Simulation summary

r2SCAN meta-GGA gives an Ir6Sn5B2(10-11) slab (P-62m) (outermost layer a half-occupied layer of Sn, subsurface Ir and, on the other side, outermost layer a half-occupied layer of Sn, subsurface Ir2SnB) a mean E_surf of 1.62 J/m2 and a mean direction-averaged surface stress (tensile positive) of 2.0 N/m.

r2SCAN meta-GGA predicts that a ThCo2Sn2(001) slab (P4/nmm) (outermost layer Co, subsurface 2 Sn and, on the other side, outermost layer Th, subsurface Sn) has a mean E_surf of 1.32 J/m2 and a mean direction-averaged surface stress (tensile positive) of -1.0 N/m.

r2SCAN meta-GGA gives a Cu2ZnO4(100) slab (Fd-3m) (outermost layer 2 O, subsurface 2 Cu and, on the other side, outermost layer Zn, subsurface 2 O) a mean E_surf of 1.27 J/m2 and a mean direction-averaged surface stress (tensile positive) of 1.2 N/m.

r2SCAN meta-GGA gives a Sr2FeMoO6(101) slab (I4/m) (outermost layer O, subsurface SrO, O and Mo and, on the other side, outermost layer Fe, subsurface O) a mean E_surf of 1.19 J/m2 and a mean direction-averaged surface stress (tensile positive) of -1.4 N/m.

r2SCAN meta-GGA predicts that an Y5Mg24(211) slab (I-43m) (outermost layer 2 Mg, subsurface Y2Mg2 and, on the other side, outermost layer Y, subsurface 2 Mg) has a mean E_surf of 0.94 J/m2 and a mean direction-averaged surface stress (tensile positive) of 0.4 N/m.

r2SCAN meta-GGA predicts that the (001) surface of Pd2PbBi (Cm) (ending in Pb over Pd and, on the other side, ending in Bi over Pd) has a mean E_surf of 0.52 J/m2 and a mean direction-averaged surface stress (tensile positive) of 1.4 N/m.

r2SCAN meta-GGA predicts that an antiperovskite Y3InC(111) slab (outermost layer C, subsurface Y3In and, on the other side, outermost layer Y3In, subsurface C) has a mean E_surf of 1.66 J/m2 and a mean direction-averaged surface stress (tensile positive) of 0.4 N/m.

r2SCAN meta-GGA gives an YRhGe2(001) slab (Immm) (outermost layer 2 Y, subsurface 2 Ge and, on the other side, outermost layer 2 Ge, subsurface 2 Rh) a mean E_surf of 1.37 J/m2 and a mean direction-averaged surface stress (tensile positive) of 0.2 N/m.

r2SCAN meta-GGA predicts that a Sr4Mn3Ge3O15(10-10) slab (P63/m) (outermost layer O, subsurface Sr, O and SrO2 and, on the other side, outermost layer 2 O, subsurface 2 Mn) has a mean E_surf of 0.90 J/m2 and a mean direction-averaged surface stress (tensile positive) of 0.8 N/m.

r2SCAN meta-GGA gives a EuCdSn(10-11) slab (P63mc) (outermost layer a half-occupied layer of Eu, subsurface Cd) a mean E_surf of 0.88 J/m2 and a mean direction-averaged surface stress (tensile positive) of 0.7 N/m.

r2SCAN meta-GGA predicts that a cubic Ca3N2(211) slab (outermost layer Ca2N2, subsurface CaN and, on the other side, outermost layer CaN, subsurface 3 Ca) has a mean E_surf of 1.11 J/m2 and a mean direction-averaged surface stress (tensile positive) of 0.1 N/m.

r2SCAN meta-GGA gives an ErCu4Al8(110) slab (I4/mmm) (outermost layer 2 Al, subsurface 2 Al and 2 Cu and, on the other side, outermost layer ErCu2, subsurface 2 Al) a mean E_surf of 1.50 J/m2 and a mean direction-averaged surface stress (tensile positive) of 1.6 N/m.

r2SCAN meta-GGA predicts that an Y2Ni2Sn(101) slab (Immm) (outermost layer Sn, subsurface Y and, on the other side, outermost layer Y, subsurface 2 Ni) has a mean E_surf of 1.52 J/m2 and a mean direction-averaged surface stress (tensile positive) of 1.6 N/m.

r2SCAN meta-GGA gives a La2MgRuO6(0001) slab (R-3) (outermost layer Mg, subsurface LaO3 and, on the other side, outermost layer LaO3, subsurface Ru) a mean E_surf of 1.55 J/m2 and a mean direction-averaged surface stress (tensile positive) of 0.7 N/m.

r2SCAN meta-GGA predicts that a TmIr2(111) slab (Fd-3m) (outermost layer a half-occupied layer of Tm, subsurface Ir and, on the other side, outermost layer a half-occupied layer of Tm, subsurface 3 Ir) has a mean E_surf of 2.26 J/m2 and a mean direction-averaged surface stress (tensile positive) of 2.6 N/m.

r2SCAN meta-GGA gives the (11-21) surface of HoCuIn (P-62m) (ending in 2 Cu over 2 Ho and, on the other side, ending in CuIn over Ho) a mean E_surf of 1.22 J/m2 and a mean direction-averaged surface stress (tensile positive) of 1.1 N/m.